Computed values

Compound	Symmetry	Case	Theory	Work function [eV]	measured
Ba<sub>4</sub>Al<sub>5</sub>(10-11) surface	P6<sub>3</sub>/mmc	top layer Ba, then 3 Al	r2SCAN	2.54	-
Zr<sub>6</sub>ON(10-10) surface	R32	top layer Zr<sub>6</sub>ON, then Zr<sub>6</sub>ON	r2SCAN	3.08	-
ScPd<sub>2</sub>Ga(1 0 0) surface	Fm-3m	top layer a half-occupied layer of Pd, then ScGa	r2SCAN	4.20	-
In<sub>3</sub>SbTe<sub>2</sub>(0 1 1) surface	Immm	top layer In, then Te, In and Sb	r²SCAN+rVV10	4.27	-
ScHfAu<sub>2</sub>Ga<sub>2</sub>(0001) surface	P-6m2	top layer Sc, then Au	r2SCAN	2.54	-
HfRuP	P-62m	(10-10) surface, ending in half a plane of Ru over HfRuP	r2SCAN	4.34	-
GeAsTe3	P21/m	(001) surface, ending in half a plane of As over 2 Te	r²SCAN+rVV10	4.91	-
Ti2CoPd	P4/mmm	(001) surface, ending in Pd over Ti	r2SCAN	4.43	-
W5Mo	Cmmm	(021) surface, ending in half a plane of Mo over W	r2SCAN	3.75	-
La<sub>2</sub>PdPt(0 1 1) surface	Amm2	top layer La, then Pt	r2SCAN	2.22	-
LaMnIrGe2	I-4m2	(103) surface, ending in Mn over Ge	r2SCAN	3.51	-
Ni<sub>5</sub>Si(0 1 0) surface	Cmmm	top layer NiSi, then 2 Ni	r2SCAN	4.63	-
NdRh3Si2	Imma	(0 1 0) facet, Si-terminated, with 2 Rh beneath	r2SCAN	4.81	-
Ti<sub>5</sub>Si<sub>3</sub>(0 0 1) surface	I4/mcm	top layer a half-occupied layer of Si, then 2 Ti	r2SCAN	4.37	Ti5Si3 (P63/mcm): work function 3.71 eV
MnIr<sub>3</sub>Al<sub>4</sub>(0 0 1) surface	Pmmm	top layer IrAl, then MnAl	r2SCAN	4.62	-
Ta<sub>7</sub>Mo(0 1 0) surface	C2/m	top layer Ta<sub>7</sub>Mo, then Ta<sub>7</sub>Mo	r2SCAN	4.80	-
Mo<sub>9</sub>Se<sub>11</sub>(0001) surface	P6<sub>3</sub>/m	top layer Se, then 3 Mo, 3 Se and Mo<sub>3</sub>Se<sub>3</sub>	r2SCAN	5.66	-
Sn<sub>4</sub>Te<sub>3</sub>Se(1 1 0) surface	Cmmm	top layer a half-occupied layer of Sn, then TeSe	r²SCAN+rVV10	3.95	-
Zr<sub>6</sub>FeSb<sub>2</sub>(0001) surface	P-62m	top layer Zr<sub>3</sub>Fe, then Zr<sub>3</sub>Sb<sub>2</sub>	r2SCAN	3.23	-
Sc<sub>5</sub>ZrNi<sub>4</sub>(1 0 1) surface	P4/mmm	top layer Ni, then Sc and Ni	r2SCAN	3.83	-
ErCoSi(0 0 1) surface	Pnma	top layer Er, then Si	r2SCAN	2.89	-
TaFeCoGa(1 1 1) surface	F-43m	top layer a half-occupied layer of Fe, then Ga	r2SCAN	3.92	-
Th<sub>2</sub>Au(1 1 0) surface	I4/mcm	top layer a half-occupied layer of Th, then 2 Au	r2SCAN	3.50	-
MgZrNi<sub>2</sub>Bi<sub>2</sub>(1 0 1) surface	I-42d	top layer a half-occupied layer of Ni, then MgBi	r2SCAN	4.06	-